DFT results

HSE06 run on Ca2Pb3Si3O11 (P-6) finished: calculated least direct gap = 4.18 eV, calculated band gap with spin-orbit coupling = 4.08 eV
r2SCANh run on TlCuO (Pnma) finished: calculated least direct gap = 1.73 eV, density = 7.85 g/cm³, energy above competing phases = 37 meV/atom
HSE06 run on ordered Sn0.5Si3.5N5 (P2_1/m) finished: calculated least direct gap = 2.17 eV
HSE06 run on Bi2SnCs5P (Pnma) finished: calculated least direct gap = 0.88 eV, calculated band gap with spin-orbit coupling = 0.70 eV
r2SCAN+U run on rocksalt cobalt(II) oxide finished: calculated least direct gap = 3.13 eV
r2SCAN+U run on AlCoMgO4 (Imma) finished: calculated least direct gap = 2.93 eV
HSE06 run on PbCs4Si3 (P-43n) finished: calculated least direct gap = 1.97 eV, calculated band gap with spin-orbit coupling = 1.73 eV, density = 3.99 g/cm³, energy above competing phases = 9 meV/atom
HSE06 run on CuLiAsP3 (P2_1) finished: calculated least direct gap = 1.54 eV
HSE06 run on GaAuSe2 (Ibam) finished: calculated least direct gap = 1.05 eV
HSE06 run on SiSe2 (I-4) finished: calculated least direct gap = 3.55 eV, density = 2.24 g/cm³, energy above competing phases = 14 meV/atom [experiment: SiSe2 (phase not stated): density = 3.665 g/cm³]
HSE06 run on RuTeSe (Pmn2_1) finished: calculated least direct gap = 1.73 eV, density = 8.38 g/cm³, energy above competing phases = 30 meV/atom
r2SCAN+rVV10 run on SnPtS (Pca2_1) finished: calculated least direct gap = 0.95 eV